compound  symmetry  system  theory  remark  result
InLiO  P4/mmm, no. 123  -  MS2  -  density of states N(E) averaged over approximately EF ± 0.4 eV 0.155 states/eV per atom
cubic Laves phase CaPt2  -  under 1.5 GPa  DFT (PBE)  -  density of states N(E) averaged over approximately EF ± 0.2 eV 0.696 states/eV per atom
SrPd2As2  I4/mmm, no. 139  under 4 GPa  r2SCAN meta-GGA  -  lowest optical-branch frequency at the BZ center (negative for an imaginary mode) 46.86 cm-1
CuO  P4/nmm, no. 129  -  rVV10  -  density of states N(E) averaged over approximately EF ± 0.2 eV 0.507 states/eV per atom; average Fermi velocity 4.720 10⁵ m/s
GeBiSbTe4  -  atomically thin sheet, under an in-plane biaxial strain of +2%  DFT (PBE)  doubtful  VBM depth below vacuum 4.8 eV
Hf3Zr  Pmm2, no. 25  under biaxial strain of +2.4% in the (010) plane, other dimensions fixed  WC  -  computed band-gap energy 0.0 eV
WMoN2  Pmm2, no. 25  biaxial ε∥ = -1%, (010) plane  DFT-LDA  -  density of states N(E) averaged over approximately EF ± 0.2 eV 0.490 states/eV per atom; average Fermi velocity 5.826 10⁵ m/s; energy relative to the unstrained structure 4.819 meV per atom; mean in-plane normal stress in the tension-positive convention -7.251 GPa
MgCu2ZnO4  P3m1, no. 156  -  SevenNet-0 (machine-learned potential)  -  elastic constant C44 20.40 GPa; Poisson's ratio νH in the Hill approximation 0.406; polycrystalline longitudinal sound velocity 5.564 km/s; polycrystalline transverse sound velocity 2.215 km/s; Debye temperature from elastic constants 326.7 K